{"formula": "intermetallic HoRhSn", "sg": "P6̄2m", "xc": "r2SCAN meta-GGA", "E_f [eV/atom]": -0.97}
{"formula": "Li₄HfO₄ (lithium hafnium oxide)", "sg": "Cmcm", "xc": "HSE06 hybrid DFT", "computed direct gap Eg^dir [eV]": 6.19, "computed SOC-corrected band gap [eV]": 6.03, "volumetric mass density [g/cm3]": 4.72, "decomposition energy (negative if stable) [meV/atom]": 68}
{"formula": "Cs2CdPdCl6", "sg": "I4/mmm", "xc": "r2SCAN+rVV10", "volumetric mass density [g/cm3]": 4.12, "decomposition energy (negative if stable) [meV/atom]": 32, "atomisation energy per atom [eV/atom]": 3.13}
{"formula": "intermetallic ThPtGa", "sg": "P6̄2m", "xc": "r2SCAN meta-GGA", "volumetric mass density [g/cm3]": 12.94, "decomposition energy (negative if stable) [meV/atom]": -42, "atomisation energy per atom [eV/atom]": 5.96, "density of states at the Fermi level [per eV per atom]": 0.35}
{"formula": "GdPt2Sn", "sg": "P63/mmc", "xc": "r2SCAN+rVV10", "remark": "the magnetic order is undecided", "maximum local magnetic moment [Bohr magnetons]": 7.06, "volume magnetization μ0M [T]": 1.04, "absolute spin polarisation at the Fermi level [%]": 5, "energy gain of the FM state over the most stable alternative spin configuration [meV per magnetic atom]": 1}
{"formula": "LiSrBO3", "sg": "C2/m", "xc": "HSE06 hybrid DFT", "computed direct gap Eg^dir [eV]": 5.85, "volumetric mass density [g/cm3]": 3.86, "decomposition energy (negative if stable) [meV/atom]": 54}
{"formula": "C₃NI", "sg": "P2₁/m", "xc": "r2SCAN+rVV10", "cell volume per atom [A^3/atom]": 20.5}
{"formula": "SnAs2S", "sg": "R3m", "xc": "r2SCAN+rVV10", "cell volume per atom [A^3/atom]": 23.9}
{"formula": "Mg₂PN₃", "sg": "Cc", "xc": "r2SCAN meta-GGA", "magnetization M [Bohr magnetons per atom]": 0.00}
{"formula": "intermetallic TmMn₆Ga₂Sn₄", "sg": "P6/mmm", "xc": "r2SCAN meta-GGA", "volumetric mass density [g/cm3]": 7.90, "decomposition energy (negative if stable) [meV/atom]": 5, "density of states at the Fermi level [per eV per atom]": 0.60}
{"formula": "EuZr(BO₃)₂", "sg": "R3̄", "xc": "r2SCAN meta-GGA", "computed direct gap Eg^dir [eV]": 0.68}
{"formula": "Ti(TeO₃)₂", "sg": "P2₁", "xc": "r2SCAN+rVV10", "cell volume per atom [A^3/atom]": 13.9}
{"formula": "LiTlPo", "sg": "Pnma", "xc": "r2SCAN+rVV10", "volumetric mass density [g/cm3]": 8.13, "atomisation energy per atom [eV/atom]": 2.75}
{"formula": "intermetallic Co₅NiPt₂", "sg": "P4/mmm", "case": "transition: Curie", "xc": "PBE force theorem, mean field", "mean-field TC from force-theorem exchange parameters [K]": 1364}
{"formula": "pyrite-type osmium ditelluride", "xc": "r2SCAN+rVV10", "E_f [eV/atom]": -0.15}
{"formula": "Mg4S5O18", "sg": "P-1", "xc": "r2SCAN+rVV10", "modulus of rigidity (G) [GPa]": 43.2, "Young's modulus of elasticity [GPa]": 108}